Si DB backed by three Si atoms near the Si(001)/HfSiO4 interface, 0.6 Å into the Si from interface 1, the upper (001) face of Si against HfSiO4, total charge 0, reaction: Si• + H2 → Si-H + H / r2SCAN + transition-state theory with a kT/h prefactor (remark: one path at one site in one model; the released atom ends up bonded, not free; the same calculation in HSE06 missed its lab check) / log10 of the zero-point-corrected forward rate per second (at 125 °C): 1.6 / log10 of the zero-point-corrected forward rate per second (at 400 °C): 6.4
regular Si-O bond near the interface of SiO2 on the polar faces of GaN, 1.3 Å into the amorphous SiO2 from interface 1, the Ga face, (0001), of GaN against SiO2, total charge 0, reaction: Si-O + HF → Si-F + H-O / r2SCAN + transition-state theory with a kT/h prefactor (remark: one path at one site in one model; not checked against measurements) / log10 of the zero-point-corrected forward rate per second (at 125 °C): -11.4 / log10 of the zero-point-corrected forward rate per second (at 400 °C): -1.3 / log10 of the zero-point-corrected reverse rate per second (at 125 °C): -15.0 / log10 of the zero-point-corrected reverse rate per second (at 400 °C): -3.3
vacant O site near the boundary between non-crystalline HfO2 and non-crystalline InGaZnO4, 6.7 Å into the amorphous InGaZnO4 from interface 2, total charge +1, reaction: H in the O vacancy → the vacancy + H on a nearby anion / HSE06 + transition-state theory with a kT/h prefactor (remark: one path at one site in one model; not checked against measurements) / log10 of the zero-point-corrected forward rate per second (at 125 °C): -5.7 / log10 of the zero-point-corrected forward rate per second (at 400 °C): 2.1 / log10 of the zero-point-corrected reverse rate per second (at 125 °C): 3.7 / log10 of the zero-point-corrected reverse rate per second (at 400 °C): 7.7
O vacancy near the amorphous Al2O3/β-Ga2O3(-201) interface, 5.0 Å into the amorphous Al2O3 from interface 1, total charge +1, reaction: H in the O vacancy → the vacancy + H on a nearby anion / HSE06 + transition-state theory with a kT/h prefactor (remark: one path at one site in one model; the reactants have a lower arrangement; not checked against measurements) / log10 of the zero-point-corrected forward rate per second (at 125 °C): -20.2 / log10 of the zero-point-corrected forward rate per second (at 400 °C): -6.4
an O vacancy near the interface of amorphous SiO2 on amorphous InGaZnO4 (model 2), 0.5 Å into the amorphous InGaZnO4 from interface 2, total charge +1, reaction: H in the O vacancy → the vacancy + H on a nearby anion / HISS + transition-state theory with a kT/h prefactor (remark: one path at one site in one model; may include a change elsewhere in the stack; not checked against measurements) / log10 of the zero-point-corrected forward rate per second (at 125 °C): -2.1 / log10 of the zero-point-corrected forward rate per second (at 400 °C): 4.3 / log10 of the zero-point-corrected reverse rate per second (at 125 °C): 8.7 / log10 of the zero-point-corrected reverse rate per second (at 400 °C): 10.6
vacant O site near the boundary between non-crystalline Al2O3 and non-crystalline InGaZnO4, 2.0 Å into the amorphous Al2O3 from interface 1, total charge +1, reaction: H in the O vacancy → the vacancy + H on a nearby anion / HISS + transition-state theory with a kT/h prefactor (remark: one path at one site in one model; not checked against measurements) / log10 of the zero-point-corrected forward rate per second (at 125 °C): -18.6 / log10 of the zero-point-corrected forward rate per second (at 400 °C): -5.5
a regular O atom near the interface of amorphous Al2O3 on amorphous In3GaZn2O8, 1.1 Å into the amorphous In3GaZn2O8 from interface 1, total charge +1, reaction: O-H → H on another O, sought towards the channel's middle / HSE06 + transition-state theory with a kT/h prefactor (remark: one path at one site in one model; may include a change elsewhere in the stack; not checked against measurements) / log10 of the zero-point-corrected forward rate per second (at 125 °C): -9.1 / log10 of the zero-point-corrected forward rate per second (at 400 °C): 0.1 / log10 of the zero-point-corrected reverse rate per second (at 125 °C): 8.0 / log10 of the zero-point-corrected reverse rate per second (at 400 °C): 10.2
SiO2 on biaxially strained Si0.75Ge0.25(001) (in-plane lattice constant of Si), Si dangling bond (backed by two Si and one Ge, a centre of the Pb family) near the interface, 0.9 Å into the Si0.75Ge0.25 from interface 1, total charge 0, reaction: Si-H → bare Si + H in a nearby bond / r2SCAN + transition-state theory with a kT/h prefactor (remark: one path at one site in one model; more than one step, with one saddle converged; the same calculation in HSE06 missed its lab check) / log10 of the zero-point-corrected forward rate per second (at 125 °C): -17.7 / log10 of the zero-point-corrected forward rate per second (at 400 °C): -5.0
a Si dangling bond (backed by two Si and one O) near the interface of HfO2 on Si(001), 0.4 Å into the Si from interface 1, the upper (001) face of Si against HfO2, total charge 0, reaction: Si• + H2O → Si-OH + H / r2SCAN+rVV10 + transition-state theory with a kT/h prefactor (remark: one path at one site in one model; the released atom ends up bonded, not free; not checked against measurements) / log10 of the zero-point-corrected forward rate per second (at 125 °C): -1.9 / log10 of the zero-point-corrected forward rate per second (at 400 °C): 4.4 / log10 of the zero-point-corrected reverse rate per second (at 125 °C): -7.1 / log10 of the zero-point-corrected reverse rate per second (at 400 °C): 1.3
an O vacancy near the interface of amorphous HfO2 on amorphous In2O3, 5.4 Å into the amorphous HfO2 from interface 1, total charge +2, reaction: H in the O vacancy + H on a nearby anion → the vacancy + H2 / r2SCAN + transition-state theory with a kT/h prefactor (remark: one path at one site in one model; may include a change elsewhere in the stack; not checked against measurements) / log10 of the zero-point-corrected forward rate per second (at 125 °C): -0.3 / log10 of the zero-point-corrected forward rate per second (at 400 °C): 5.3 / log10 of the zero-point-corrected reverse rate per second (at 125 °C): 5.3 / log10 of the zero-point-corrected reverse rate per second (at 400 °C): 8.7
vacant O site near the boundary between non-crystalline HfO2 and non-crystalline InGaZn4O7, 0.2 Å into the amorphous HfO2 from interface 1, total charge 0, reaction: the O vacancy + H2 → 2 H on its cations / r2SCAN + transition-state theory with a kT/h prefactor (remark: one path at one site in one model; more than one step, with one saddle converged; not checked against measurements) / log10 of the zero-point-corrected forward rate per second (at 125 °C): 8.0 / log10 of the zero-point-corrected forward rate per second (at 400 °C): 10.2 / log10 of the zero-point-corrected reverse rate per second (at 125 °C): -12.1 / log10 of the zero-point-corrected reverse rate per second (at 400 °C): -1.7
regular arsenic-arsenic bond near the interface of Al2O3 with the arsenic-terminated (001) face of In0.5Ga0.5As, 1.2 Å into the In0.5Ga0.5As from interface 1, the upper As-terminated (001) face of In0.5Ga0.5As against Al2O3, total charge 0, reaction: among the atoms of As-As + H2O, a step that breaks As-Al and O-H and forms As-H / r2SCAN + transition-state theory with a kT/h prefactor (remark: one path at one site in one model; a more direct path may be much lower; not checked against measurements) / log10 of the zero-point-corrected forward rate per second (at 125 °C): 9.7 / log10 of the zero-point-corrected forward rate per second (at 400 °C): 11.3 / log10 of the zero-point-corrected reverse rate per second (at 125 °C): 1.1 / log10 of the zero-point-corrected reverse rate per second (at 400 °C): 6.1
N dangling bond (backed by three Ga) near the interface of Al2O3 on GaN(0001), 1.1 Å into the GaN from interface 2, the N face, (000-1), of GaN against Al2O3, total charge 0, reaction: N-H + H′2 → N-H′ + HH′ / r2SCAN+rVV10 + transition-state theory with a kT/h prefactor (remark: one path at one site in one model; not checked against measurements) / log10 of the zero-point-corrected forward rate per second (at 125 °C): -9.3 / log10 of the zero-point-corrected forward rate per second (at 400 °C): 0.0 / log10 of the zero-point-corrected reverse rate per second (at 125 °C): -9.1 / log10 of the zero-point-corrected reverse rate per second (at 400 °C): 0.1
O vacancy close to the o-Hf0.5Zr0.5O2(100)/a-SiO2 heterointerface, 5.9 Å into the orthorhombic Hf0.5Zr0.5O2 from interface 1, total charge +1, reaction: H in the O vacancy → the vacancy + H on a nearby anion / r2SCAN + transition-state theory with a kT/h prefactor (remark: one path at one site in one model; not checked against measurements) / log10 of the zero-point-corrected forward rate per second (at 125 °C): -23.9 / log10 of the zero-point-corrected forward rate per second (at 400 °C): -8.6
undercoordinated C atom with three Si neighbours near the interface of 4H-SiC/SiO2 on the polar faces of the 4H-SiC, 0.8 Å into the 4H-SiC from interface 2, the C face, (000-1), of 4H-SiC against SiO2, total charge 0, reaction: C• + H2 → C-H + H / HISS + transition-state theory with a kT/h prefactor (remark: one path at one site in one model; the same calculation in HSE06 missed its lab check) / log10 of the zero-point-corrected forward rate per second (at 125 °C): 4.3 / log10 of the zero-point-corrected forward rate per second (at 400 °C): 8.0 / log10 of the zero-point-corrected reverse rate per second (at 125 °C): 5.1 / log10 of the zero-point-corrected reverse rate per second (at 400 °C): 8.6
Ge DB backed by three Ge atoms near the Ge(001)/GeO2 interface, 1.5 Å into the Ge from interface 2, total charge 0, reaction: Ge-H → bare Ge + H in a nearby bond / RPBE + transition-state theory with a kT/h prefactor (remark: one path at one site in one model; not checked against measurements) / log10 of the zero-point-corrected forward rate per second (at 125 °C): -7.7 / log10 of the zero-point-corrected forward rate per second (at 400 °C): 0.9 / log10 of the zero-point-corrected reverse rate per second (at 125 °C): 7.1 / log10 of the zero-point-corrected reverse rate per second (at 400 °C): 9.7
vacant O site near the boundary between non-crystalline HfO2 and non-crystalline InGa3Zn2O8, 0.7 Å into the amorphous InGa3Zn2O8 from interface 2, total charge +2, reaction: H in the O vacancy + H on a nearby anion → the vacancy + H2 / HSE06 + transition-state theory with a kT/h prefactor (remark: one path at one site in one model; the reactants have a lower arrangement; the start differs between HSE06 and r2SCAN; not checked against measurements) / log10 of the zero-point-corrected forward rate per second (at 125 °C): 4.5 / log10 of the zero-point-corrected forward rate per second (at 400 °C): 8.2
near-interface Si dangling bond with two O and one Si back-bonds at SiO2 on Si(001) (model 2), 0.9 Å into the amorphous SiO2 from interface 1, total charge -1, reaction: Si-H + H in a bond of the channel → bare Si + H2 / HSE06 + transition-state theory with a kT/h prefactor (remark: one path at one site in one model; the bonds that change differ from those named; an end point may not be fully relaxed; more than one step, with one saddle converged; this method missed its lab check) / log10 of the zero-point-corrected forward rate per second (at 125 °C): -1.0 / log10 of the zero-point-corrected forward rate per second (at 400 °C): 4.9
vacant O site near the boundary between non-crystalline Al2O3 and non-crystalline InGa3Zn2O8, 1.7 Å into the amorphous InGa3Zn2O8 from interface 2, total charge 0, reaction: the O vacancy + H2 → 2 H on its cations / HISS + transition-state theory with a kT/h prefactor (remark: one path at one site in one model; an end point may not be fully relaxed; not checked against measurements) / log10 of the zero-point-corrected forward rate per second (at 125 °C): -1.1 / log10 of the zero-point-corrected forward rate per second (at 400 °C): 4.8 / log10 of the zero-point-corrected reverse rate per second (at 125 °C): -4.2 / log10 of the zero-point-corrected reverse rate per second (at 400 °C): 3.0
Si DB (back bonds: 2 Ge, 1 Si) near the HfO2/SiO2/Si0.75Ge0.25(001) interface (Si0.75Ge0.25 pseudomorphic to Si), 0.6 Å into the Si0.75Ge0.25 from interface 4, the lower (001) face of Si0.75Ge0.25 against SiO2, total charge 0, reaction: Si-H → bare Si + H on a nearby anion / HSE06 + transition-state theory with a kT/h prefactor (remark: one path at one site in one model; this method missed its lab check) / log10 of the zero-point-corrected forward rate per second (at 125 °C): -16.4 / log10 of the zero-point-corrected forward rate per second (at 400 °C): -4.2
Si dangling bond back-bonded to three C atoms near the Al2O3/4H-SiC(0001) interface, 0.8 Å into the 4H-SiC from interface 1, the Si face, (0001), of 4H-SiC against Al2O3, total charge +1, reaction: Si-H + H on an anion → bare Si + H2 / r2SCAN + transition-state theory with a kT/h prefactor (remark: one path at one site in one model; the same calculation in HSE06 missed its lab check) / log10 of the zero-point-corrected forward rate per second (at 125 °C): -5.0 / log10 of the zero-point-corrected forward rate per second (at 400 °C): 2.5
an N dangling bond (backed by two Si) near the interface of Si2N2O on Si(001), 4.6 Å into the amorphous Si2N2O from interface 1, total charge 0, reaction: N-H + H′2 → N-H′ + HH′ / r2SCAN+rVV10 + transition-state theory with a kT/h prefactor (remark: one path at one site in one model; more than one step, with one saddle converged; not checked against measurements) / log10 of the zero-point-corrected forward rate per second (at 125 °C): -5.9 / log10 of the zero-point-corrected forward rate per second (at 400 °C): 2.0 / log10 of the zero-point-corrected reverse rate per second (at 125 °C): -5.9 / log10 of the zero-point-corrected reverse rate per second (at 400 °C): 2.0
Ge DB backed by three Ge atoms near the Ge(001)/Al2O3 interface, 0.7 Å into the Ge from interface 1, the upper (001) face of Ge against Al2O3, total charge 0, reaction: Ge-H → bare Ge + H in a nearby bond / HISS + transition-state theory with a kT/h prefactor (remark: one path at one site in one model; the bonds that change differ from those named; may include a change elsewhere in the stack; more than one step, with one saddle converged; not checked against measurements) / log10 of the zero-point-corrected forward rate per second (at 125 °C): -6.6 / log10 of the zero-point-corrected forward rate per second (at 400 °C): 1.6 / log10 of the zero-point-corrected reverse rate per second (at 125 °C): 7.3 / log10 of the zero-point-corrected reverse rate per second (at 400 °C): 9.8
SiO2 on biaxially strained Si0.5Ge0.5(001) (in-plane lattice constant of Si), Si dangling bond (backed by two Si and one Ge, a centre of the Pb family) near the interface, 0.9 Å into the Si0.5Ge0.5 from interface 1, total charge +1, reaction: Si-H + H on an anion → bare Si + H2 / r2SCAN + transition-state theory with a kT/h prefactor (remark: one path at one site in one model; the reactants have a lower arrangement; a lower spin state wasn't relaxed; the same calculation in HSE06 missed its lab check) / log10 of the zero-point-corrected forward rate per second (at 125 °C): 8.1 / log10 of the zero-point-corrected forward rate per second (at 400 °C): 10.3
an O vacancy near the interface of amorphous HfO2 on amorphous Al2O3, 0.9 Å into the amorphous HfO2 from interface 1, total charge +1, reaction: H in the O vacancy → the vacancy + H on a nearby anion / r2SCAN + transition-state theory with a kT/h prefactor (remark: one path at one site in one model; an end point may not be fully relaxed; not checked against measurements) / log10 of the zero-point-corrected forward rate per second (at 125 °C): -20.8 / log10 of the zero-point-corrected forward rate per second (at 400 °C): -6.8 / log10 of the zero-point-corrected reverse rate per second (at 125 °C): 8.3 / log10 of the zero-point-corrected reverse rate per second (at 400 °C): 10.4
a regular Hf-O bond near the interface of amorphous HfO2 on amorphous In3GaZn2O8, 1.7 Å into the amorphous HfO2 from interface 2, total charge 0, reaction: Hf-O + H2 → Hf-H + H-O / HSE06 + transition-state theory with a kT/h prefactor (remark: one path at one site in one model; not checked against measurements) / log10 of the zero-point-corrected forward rate per second (at 125 °C): -1.5 / log10 of the zero-point-corrected forward rate per second (at 400 °C): 4.6 / log10 of the zero-point-corrected reverse rate per second (at 125 °C): 6.9 / log10 of the zero-point-corrected reverse rate per second (at 400 °C): 9.6
a Si dangling bond (backed by two N and one O) near the interface of Si4O5N2 on Si(001), 4.1 Å into the amorphous Si4O5N2 from interface 1, total charge 0, reaction: Si-H + HF → Si-F + H2 / HSE06 + transition-state theory with a kT/h prefactor (remark: one path at one site in one model; an end point may not be fully relaxed; more than one step, with one saddle converged; not checked against measurements) / log10 of the zero-point-corrected forward rate per second (at 125 °C): 0.1 / log10 of the zero-point-corrected forward rate per second (at 400 °C): 5.6
an O vacancy near the interface of orthorhombic Hf0.5Zr0.5O2(100) on amorphous Al2O3, 0.0 Å into the amorphous Al2O3 from interface 1, total charge 0, reaction: among the atoms of the O vacancy + H2, a step that breaks Al-H and Al-H and forms Zr-H and Hf-H / r2SCAN + transition-state theory with a kT/h prefactor (remark: one path at one site in one model; a more direct path may be much lower; a higher saddle may be missing; more than one step, with one saddle converged; not checked against measurements) / log10 of the zero-point-corrected forward rate per second (at 125 °C): 0.1 / log10 of the zero-point-corrected forward rate per second (at 400 °C): 5.6
silicon dangling bond back-bonded to three nitrogen atoms near the interface of Si3N4 on polar GaN faces, 5.1 Å into the amorphous Si3N4 from interface 2, the N face, (000-1), of GaN against Si3N4, total charge 0, reaction: among the atoms of Si-H + NH3, a step that breaks Si-H, Si-H and N-H and forms Si-H, Si-H and H-N / HISS + transition-state theory with a kT/h prefactor (remark: one path at one site in one model; a more direct path may be much lower; not checked against measurements) / log10 of the zero-point-corrected forward rate per second (at 125 °C): -8.9 / log10 of the zero-point-corrected forward rate per second (at 400 °C): 0.3 / log10 of the zero-point-corrected reverse rate per second (at 125 °C): -8.9 / log10 of the zero-point-corrected reverse rate per second (at 400 °C): 0.3
Si DB backed by three Si atoms near the Si(001)/Al2O3 interface, 0.9 Å into the Si from interface 1, the upper (001) face of Si against Al2O3, total charge 0, reaction: Si• + H2 → Si-H + H / HSE06 + transition-state theory with a kT/h prefactor (remark: one path at one site in one model; the bonds that change differ from those named; the released atom ends up bonded, not free; this method missed its lab check) / log10 of the zero-point-corrected forward rate per second (at 125 °C): 2.4 / log10 of the zero-point-corrected forward rate per second (at 400 °C): 6.9 / log10 of the zero-point-corrected reverse rate per second (at 125 °C): -3.5 / log10 of the zero-point-corrected reverse rate per second (at 400 °C): 3.4
an O vacancy near the interface of amorphous Al2O3 on amorphous InGaZn4O7, 1.0 Å into the amorphous InGaZn4O7 from interface 1, total charge +2, reaction: H in the O vacancy + H on a nearby anion → the vacancy + H2 / r2SCAN + transition-state theory with a kT/h prefactor (remark: one path at one site in one model; not checked against measurements) / log10 of the zero-point-corrected forward rate per second (at 125 °C): 4.7 / log10 of the zero-point-corrected forward rate per second (at 400 °C): 8.3 / log10 of the zero-point-corrected reverse rate per second (at 125 °C): 5.4 / log10 of the zero-point-corrected reverse rate per second (at 400 °C): 8.7
regular arsenic-arsenic bond near the interface of Al2O3 with the arsenic-terminated (001) face of GaAs, 1.0 Å into the GaAs from interface 1, the upper As-terminated (001) face of GaAs against Al2O3, total charge 0, reaction: As-As + H2 → As-H + H-As / r2SCAN + transition-state theory with a kT/h prefactor (remark: one path at one site in one model; not checked against measurements) / log10 of the zero-point-corrected forward rate per second (at 125 °C): -4.1 / log10 of the zero-point-corrected forward rate per second (at 400 °C): 3.1 / log10 of the zero-point-corrected reverse rate per second (at 125 °C): 1.4 / log10 of the zero-point-corrected reverse rate per second (at 400 °C): 6.3